| Formula | Space group | System | Method | Remark | Result |
|---|---|---|---|---|---|
| iron silicide (Fe11Si) | Cmmm, orthorhombic | - | r2SCAN | doubtful; without LO-TO splitting | highest optical phonon frequency at Γ 351 1/cm |
| Ta2WMn intermetallic | P4/mmm, tetragonal | (110) face, thickness t = 6.6 Å | r2SCAN | doubtful | work function Φ 4.76 eV |
| ordered Mg1.5Zn0.5GeO4 | R-3m, rhombohedral | In at the Ge position (In_Ge), 1-in-4 replacement | r2SCAN | - | energy of substitution 2.76 eV |
| rubidium nickel chloride (Rb2NiCl5) | I4mm, tetragonal | - | PET-OMat-S (machine-learned potential) | - | shear modulus (VRH average) 5.80 GPa; VRH Young's modulus 14.80 GPa; c11 18.04 GPa; c12 7.12 GPa; c13 8.35 GPa; c33 15.59 GPa |
| Ir2Pt intermetallic | P-3m1, trigonal | - | r2SCAN | - | lattice parameter a 2.744 Å; c-axis length 6.702 Å |
| In6P5As | C2 | (100) surface, 18.8 Å film | PBEsol | - | electron affinity (EA) 4.32 eV |
| L1₂-ordered Pt3Ag | - | Zr at the Pt position (Zr_Pt), 1-in-24 replacement | PET-OMAD-S (machine-learned potential) | - | energy of substitution -3.17 eV |
| zirconium titanium niobium nitride (ZrTi2Nb2N5) | I4mm, tetragonal | - | r²SCAN+D3(BJ) | - | average volume per atom 10.5 A^3/atom |
| neptunium selenide (NpSe) | Fm-3m, cubic | (110) face, thickness t = 10.1 Å | PBEsol | - | average nearest-neighbor distance 2.816 Å; slab thickness d between the centres of the outermost atoms 8.319 Å; shortest interatomic distance 2.771 Å |
| matlockite-type CaHCl | - | O at the Cl position (O_Cl), 1-in-16 replacement | HSE06 | - | lattice parameter a 3.773 Å; c-axis length 7.073 Å; avg. dopant–NN distance (9 neighbors) 2.709 Å; change in average atomic volume -1.145 % |
| beryllium zinc telluride (BeZn3Te4) | P-43m, cubic | - | HSE06 | - | calculated widest DOS gap near the Fermi level EF 2.728 eV; calculated HOMO-LUMO gap 2.728 eV |
| In1 N1 O1 Zn1 (010) surface | Pmc21, orthorhombic | thickness t = 17.4 Å | HSE06 | - | electron affinity (EA) 5.05 eV |
| As2 Cu1 Se1 | P3m1, trigonal | two-dimensional crystal, 2L | r²SCAN+D3(BJ) | - | average nearest-neighbor distance 2.375 Å; height difference Δz between the highest and lowest atoms 11.60 Å; average layer spacing d_avg 7.031 Å |
| B3 N1 Ti3 (001) surface | Cmcm, orthorhombic | thickness t = 7.5 Å | HSE06 | - | density of states within about 0.2 eV of the Fermi energy 0.344 states/eV per atom |
| TaMnCo2 intermetallic | Fm-3m, cubic | - | r2SCAN | - | density of states within about 0.2 eV of the Fermi energy 0.450 states/eV per atom; mean magnitude of the group velocity on the Fermi surface 3.755 10⁵ m/s; spin polarization P close to the Fermi level 80.48 %; maximum local spin moment 3.644 μ_B |
| Al3 Ga1 In2 N12 Sc6 | P-1, triclinic | - | r2SCAN | doubtful | electron effective mass 0.50 mₑ |